Computed values

According to r²SCAN+rVV10, WO2I2 in P4/mmm has an imaginary part of the interband dielectric function at 0.5 eV of 0.26, an imaginary part of the interband dielectric function at 0.75 eV of 0.25, an imaginary part of the interband dielectric function at 1 eV of 10, an imaginary part of the interband dielectric function at 1.25 eV of 10, an imaginary part of the interband dielectric function at 1.5 eV of 4.9 and an imaginary part of the interband dielectric function at 2 eV of 20.

According to r²SCAN, MgZrRh in P4/nmm has an imaginary part of the interband dielectric function at 0.5 eV of 77, an imaginary part of the interband dielectric function at 0.75 eV of 51, an imaginary part of the interband dielectric function at 1 eV of 33, an imaginary part of the interband dielectric function at 1.25 eV of 24, an imaginary part of the interband dielectric function at 1.5 eV of 20 and an imaginary part of the interband dielectric function at 2 eV of 21.

At the r²SCAN level, LaCuZn4 in P-6m2 shows an imaginary part of the interband dielectric function at 0.5 eV of 70, an imaginary part of the interband dielectric function at 0.75 eV of 45, an imaginary part of the interband dielectric function at 1 eV of 33, an imaginary part of the interband dielectric function at 1.25 eV of 24, an imaginary part of the interband dielectric function at 1.5 eV of 21 and an imaginary part of the interband dielectric function at 2 eV of 21.

According to r²SCAN, Y3Ni4Zn7 in C2/m has an imaginary part of the interband dielectric function at 0.5 eV of 91, an imaginary part of the interband dielectric function at 0.75 eV of 60, an imaginary part of the interband dielectric function at 1 eV of 44, an imaginary part of the interband dielectric function at 1.25 eV of 33, an imaginary part of the interband dielectric function at 1.5 eV of 27 and an imaginary part of the interband dielectric function at 2 eV of 18.

At the r²SCAN+rVV10 level, In3SbTe2 in I4/mmm shows an imaginary part of the interband dielectric function at 0.5 eV of 21, an imaginary part of the interband dielectric function at 0.75 eV of 23, an imaginary part of the interband dielectric function at 1 eV of 10, an imaginary part of the interband dielectric function at 1.25 eV of 8.9, an imaginary part of the interband dielectric function at 1.5 eV of 10 and an imaginary part of the interband dielectric function at 2 eV of 24.

According to r²SCAN, ScNiRuIn in F-43m has an imaginary part of the interband dielectric function at 0.5 eV of 74, an imaginary part of the interband dielectric function at 0.75 eV of 65, an imaginary part of the interband dielectric function at 1 eV of 43, an imaginary part of the interband dielectric function at 1.25 eV of 26, an imaginary part of the interband dielectric function at 1.5 eV of 21 and an imaginary part of the interband dielectric function at 2 eV of 15.

According to r²SCAN, Sc6MgAg5 in Immm has an imaginary part of the interband dielectric function at 0.5 eV of 73, an imaginary part of the interband dielectric function at 0.75 eV of 24, an imaginary part of the interband dielectric function at 1 eV of 14, an imaginary part of the interband dielectric function at 1.25 eV of 12, an imaginary part of the interband dielectric function at 1.5 eV of 10 and an imaginary part of the interband dielectric function at 2 eV of 8.8.

According to r²SCAN, La2Pt4AgAl3 in P-4m2 has an imaginary part of the interband dielectric function at 3 eV of 11 and an imaginary part of the interband dielectric function at 5 eV of 7.4.

According to r²SCAN, Ag5In2 in Cccm has an imaginary part of the interband dielectric function at 3 eV of 4.2 and an imaginary part of the interband dielectric function at 5 eV of 3.4.

At the r²SCAN level, Sr2PtAg in Amm2 shows an imaginary part of the interband dielectric function at 0.5 eV of 12, an imaginary part of the interband dielectric function at 0.75 eV of 12, an imaginary part of the interband dielectric function at 1 eV of 7.3, an imaginary part of the interband dielectric function at 1.25 eV of 9.1, an imaginary part of the interband dielectric function at 1.5 eV of 18 and an imaginary part of the interband dielectric function at 2 eV of 12.

At the r²SCAN level, Y2PtCu in Pmc21 shows an imaginary part of the interband dielectric function at 0.5 eV of 73, an imaginary part of the interband dielectric function at 0.75 eV of 56, an imaginary part of the interband dielectric function at 1 eV of 39, an imaginary part of the interband dielectric function at 1.25 eV of 29, an imaginary part of the interband dielectric function at 1.5 eV of 22 and an imaginary part of the interband dielectric function at 2 eV of 12.

At the r²SCAN level, CaRh2Sb2 in C2/m shows an imaginary part of the interband dielectric function at 3 eV of 10 and an imaginary part of the interband dielectric function at 5 eV of 6.7.

At the r²SCAN level, Ti4RuAg in P4/mmm shows an imaginary part of the interband dielectric function at 0.5 eV of 61, an imaginary part of the interband dielectric function at 0.75 eV of 43, an imaginary part of the interband dielectric function at 1 eV of 25, an imaginary part of the interband dielectric function at 1.25 eV of 33, an imaginary part of the interband dielectric function at 1.5 eV of 36 and an imaginary part of the interband dielectric function at 2 eV of 32.

At the r²SCAN level, Ti2Pd8Sb in C2/m shows an imaginary part of the interband dielectric function at 0.5 eV of 93, an imaginary part of the interband dielectric function at 0.75 eV of 64, an imaginary part of the interband dielectric function at 1 eV of 42, an imaginary part of the interband dielectric function at 1.25 eV of 33, an imaginary part of the interband dielectric function at 1.5 eV of 27 and an imaginary part of the interband dielectric function at 2 eV of 25.

At the r²SCAN level, ordered Mg2.5Zn0.5Ga in P63/mmc shows an imaginary part of the interband dielectric function at 3 eV of 11 and an imaginary part of the interband dielectric function at 5 eV of 2.1.

According to r²SCAN, Pd4Cu3Sn in P4/mmm has an imaginary part of the interband dielectric function at 3 eV of 8.8 and an imaginary part of the interband dielectric function at 5 eV of 5.6.